crystal & symmetry & case & theory & remark & result \\
\hline
RhSbAs & P2$_1$/c & bands: hse06, direction: fastest, kelvin: 300, field: 100, length: 50, height: 0.085 & ensemble Monte Carlo (on r2SCAN's valleys corrected by HSE06, with an input set by hand) & with an input chosen by hand & maximum drift velocity of electrons 0.46 10⁷ cm/s; field at which electrons reach 90% of their maximum velocity 13 kV/cm; fall of the electrons' velocity between the field of its maximum and twice that field 5 %; drift velocity of electrons at 100 kV/cm 0.42 10⁷ cm/s; mean energy of electrons at 100 kV/cm 0.143 eV; mean velocity of electrons over their first 50 nm at 100 kV/cm 0.47 10⁷ cm/s \\
Al$_2$Ag$_2$Te$_3$Se & C2 & bands: r2scan, direction: fastest, kelvin: 300, field: 100, length: 50 & Monte Carlo on r2SCAN's valleys & - & maximum drift velocity of electrons 1.60 10⁷ cm/s; field at which electrons reach 90% of their maximum velocity 17 kV/cm; field at the electrons' peak velocity 23 kV/cm; fall of the electrons' velocity between the field of its maximum and twice that field 28 %; drift velocity of electrons at 100 kV/cm 0.74 10⁷ cm/s; mean energy of electrons at 100 kV/cm 0.613 eV \\
GaLiO$_2$ & Pna2$_1$ & - & ensemble Monte Carlo (on r2SCAN's valleys corrected by HSE06) & - & maximum drift velocity of electrons 2.216 10⁷ cm/s; field at which electrons reach 90% of their maximum velocity 550 kV/cm; electron mobility along the field by Monte Carlo 230 cm²/(V s); mean energy of electrons at 100 kV/cm 0.054 eV; mean velocity of electrons over their first 50 nm at 100 kV/cm 0.97 10⁷ cm/s; drift velocity of electrons at 100 kV/cm 1.03 10⁷ cm/s \\
MgZnS2 & Pna21 & bands: hse06, direction: fastest, kelvin: 300, field: 100, length: 50 & ensemble Monte Carlo (on r2SCAN's valleys corrected by HSE06) & - & maximum drift velocity of electrons 1.82 10⁷ cm/s; field at which electrons reach 90% of their maximum velocity 86 kV/cm; field at the electrons' peak velocity 110 kV/cm; fall of the electrons' velocity between the field of its maximum and twice that field 38 %; drift velocity of electrons at 100 kV/cm 1.78 10⁷ cm/s; mean energy of electrons at 100 kV/cm 0.207 eV \\
BeZn$_3$Se$_4$ & I$\bar{4}$2m & bands: hse06, direction: fastest, kelvin: 300, field: 100, length: 50 & ensemble Monte Carlo (on r2SCAN's valleys corrected by HSE06) & - & maximum drift velocity of electrons 1.83 10⁷ cm/s; field at which electrons reach 90% of their maximum velocity 32 kV/cm; field at the electrons' peak velocity 41 kV/cm; fall of the electrons' velocity between the field of its maximum and twice that field 36 %; drift velocity of electrons at 100 kV/cm 1.03 10⁷ cm/s; mean energy of electrons at 100 kV/cm 0.795 eV \\
MgGeAs2 & I-42d & bands: hse06, direction: fastest, kelvin: 300, field: 100, length: 50, screening: 0.002 & ensemble Monte Carlo (on r2SCAN's valleys corrected by HSE06, with an input set by hand) & with an input chosen by hand & maximum drift velocity of electrons 1.08 10⁷ cm/s; field at which electrons reach 90% of their maximum velocity 0.9 kV/cm; field at the electrons' peak velocity 1.3 kV/cm; fall of the electrons' velocity between the field of its maximum and twice that field 30 %; drift velocity of electrons at 100 kV/cm 0.34 10⁷ cm/s; mean energy of electrons at 100 kV/cm 0.391 eV \\
sulvanite-type NbCu$_3$S$_4$ & - & - & ensemble Monte Carlo (on r2SCAN's valleys corrected by HSE06) & - & maximum drift velocity of electrons 0.47 10⁷ cm/s; field at which electrons reach 90% of their maximum velocity 100 kV/cm; electron mobility along the field by Monte Carlo 98 cm²/(V s); mean energy of electrons at 100 kV/cm 0.078 eV; mean velocity of electrons over their first 50 nm at 100 kV/cm 0.409 10⁷ cm/s; drift velocity of electrons at 100 kV/cm 0.42 10⁷ cm/s \\
CdAs$_2$ & I4$_1$22 & bands: hse06, direction: fastest, kelvin: 300, field: 100, length: 50, alpha: 1.41 & ensemble Monte Carlo (on r2SCAN's valleys corrected by HSE06, with an input set by hand) & with an input chosen by hand, with couplings borrowed from higher states & maximum drift velocity of electrons 0.93 10⁷ cm/s; field at which electrons reach 90% of their maximum velocity 12 kV/cm; fall of the electrons' velocity between the field of its maximum and twice that field 15 %; mean velocity of electrons over their first 50 nm at 100 kV/cm 2.39 10⁷ cm/s; electron mobility along the field by Monte Carlo 880 cm²/(V s) \\
Zn$_4$TeSe$_3$ & I$\bar{4}$2m & bands: hse06, direction: fastest, kelvin: 300, field: 100, length: 50 & ensemble Monte Carlo (on r2SCAN's valleys corrected by HSE06) & - & maximum drift velocity of electrons 1.70 10⁷ cm/s; field at which electrons reach 90% of their maximum velocity 19 kV/cm; field at the electrons' peak velocity 25 kV/cm; fall of the electrons' velocity between the field of its maximum and twice that field 29 %; drift velocity of electrons at 100 kV/cm 0.85 10⁷ cm/s; mean energy of electrons at 100 kV/cm 1.006 eV \\
AlGa$_2$N$_3$ & Cmc2$_1$ & bands: hse06, direction: fastest, kelvin: 300, field: 300, length: 50 & ensemble Monte Carlo (on r2SCAN's valleys corrected by HSE06) & - & maximum drift velocity of electrons 2.93 10⁷ cm/s; field at which electrons reach 90% of their maximum velocity 190 kV/cm; field at the electrons' peak velocity 270 kV/cm; fall of the electrons' velocity between the field of its maximum and twice that field 34 %; drift velocity of electrons at 300 kV/cm 2.87 10⁷ cm/s; mean energy of electrons at 300 kV/cm 0.693 eV \\
scheelite SrWO4 & I41/a & bands: hse06, direction: fastest, kelvin: 300, field: 300, length: 50, deformation: 0.5 & ensemble Monte Carlo (on r2SCAN's valleys corrected by HSE06, with an input set by hand) & with an input chosen by hand & maximum drift velocity of electrons 0.47 10⁷ cm/s; field at which electrons reach 90% of their maximum velocity 2100 kV/cm; fall of the electrons' velocity between the field of its maximum and twice that field 9 %; drift velocity of electrons at 300 kV/cm 0.11 10⁷ cm/s; mean energy of electrons at 300 kV/cm 0.046 eV; mean velocity of electrons over their first 50 nm at 300 kV/cm 0.106 10⁷ cm/s \\
ZnAg$_2$SiO$_4$ & Pc & bands: hse06, direction: fastest, kelvin: 300, field: 100, length: 50, deformation: 1.83 & ensemble Monte Carlo (on r2SCAN's valleys corrected by HSE06, with an input set by hand) & with an input chosen by hand & maximum drift velocity of electrons 2.00 10⁷ cm/s; field at which electrons reach 90% of their maximum velocity 290 kV/cm; drift velocity of electrons at 100 kV/cm 0.84 10⁷ cm/s; mean energy of electrons at 100 kV/cm 0.055 eV; mean velocity of electrons over their first 50 nm at 100 kV/cm 0.80 10⁷ cm/s; electron mobility along the field by Monte Carlo 110 cm²/(V s) \\
CaAl2Si2-type Cd$_2$BaAs$_2$ & - & bands: r2scan, direction: fastest, kelvin: 300, field: 100, length: 50 & Monte Carlo on r2SCAN's valleys & with couplings borrowed from higher states & maximum drift velocity of electrons 1.34 10⁷ cm/s; field at which electrons reach 90% of their maximum velocity 16 kV/cm; field at the electrons' peak velocity 21 kV/cm; fall of the electrons' velocity between the field of its maximum and twice that field 25 %; drift velocity of electrons at 100 kV/cm 0.68 10⁷ cm/s; mean energy of electrons at 100 kV/cm 0.677 eV \\
MgCuCsS$_2$ & I$\bar{4}$m2 & bands: hse06, direction: fastest, kelvin: 300, field: 100, length: 50 & ensemble Monte Carlo (on r2SCAN's valleys corrected by HSE06) & - & maximum drift velocity of electrons 1.11 10⁷ cm/s; field at which electrons reach 90% of their maximum velocity 99 kV/cm; field at the electrons' peak velocity 140 kV/cm; fall of the electrons' velocity between the field of its maximum and twice that field 25 %; drift velocity of electrons at 100 kV/cm 1.01 10⁷ cm/s; mean energy of electrons at 100 kV/cm 0.145 eV \\
In$_2$Te$_2$Se & Cc & bands: hse06, direction: fastest, kelvin: 300, field: 100, length: 50, height: 0.79 & ensemble Monte Carlo (on r2SCAN's valleys corrected by HSE06, with an input set by hand) & with an input chosen by hand & maximum drift velocity of electrons 1.12 10⁷ cm/s; field at which electrons reach 90% of their maximum velocity 17 kV/cm; field at the electrons' peak velocity 22 kV/cm; fall of the electrons' velocity between the field of its maximum and twice that field 29 %; drift velocity of electrons at 100 kV/cm 0.51 10⁷ cm/s; mean energy of electrons at 100 kV/cm 0.860 eV \\
MgSnP2 & I-42d & bands: hse06, direction: fastest, kelvin: 300, field: 100, length: 50, height: 0.02 & ensemble Monte Carlo (on r2SCAN's valleys corrected by HSE06, with an input set by hand) & with an input chosen by hand & maximum drift velocity of electrons 0.61 10⁷ cm/s; field at which electrons reach 90% of their maximum velocity 91 kV/cm; fall of the electrons' velocity between the field of its maximum and twice that field 4 %; drift velocity of electrons at 100 kV/cm 0.57 10⁷ cm/s; mean energy of electrons at 100 kV/cm 0.094 eV; mean velocity of electrons over their first 50 nm at 100 kV/cm 0.57 10⁷ cm/s \\
SrGeO$_3$ & Pm$\bar{3}$m & bands: hse06, direction: fastest, kelvin: 300, field: 300, length: 50, alpha: 0.26 & ensemble Monte Carlo (on r2SCAN's valleys corrected by HSE06, with an input set by hand) & with an input chosen by hand, with imaginary phonons left out, still rising where the simulation ends & maximum drift velocity of electrons 3.07 10⁷ cm/s \\
α-GaAgO$_2$ & R$\bar{3}$m & - & ensemble Monte Carlo (on r2SCAN's valleys corrected by HSE06) & still rising where the simulation ends & maximum drift velocity of electrons 2.54 10⁷ cm/s \\
Ga$_3$O$_7$As & R3m & - & ensemble Monte Carlo (on r2SCAN's valleys corrected by HSE06) & - & maximum drift velocity of electrons 2.41 10⁷ cm/s; field at which electrons reach 90% of their maximum velocity 410 kV/cm; electron mobility along the field by Monte Carlo 160 cm²/(V s); mean energy of electrons at 300 kV/cm 0.119 eV; mean velocity of electrons over their first 50 nm at 300 kV/cm 1.73 10⁷ cm/s; drift velocity of electrons at 300 kV/cm 1.81 10⁷ cm/s \\
Zn3Sn2O7 & Cmc21 & - & ensemble Monte Carlo (on r2SCAN's valleys corrected by HSE06) & - & maximum drift velocity of electrons 2.45 10⁷ cm/s; field at which electrons reach 90% of their maximum velocity 270 kV/cm; electron mobility along the field by Monte Carlo 120 cm²/(V s); mean energy of electrons at 300 kV/cm 0.530 eV; mean velocity of electrons over their first 50 nm at 300 kV/cm 2.18 10⁷ cm/s; drift velocity of electrons at 300 kV/cm 2.37 10⁷ cm/s \\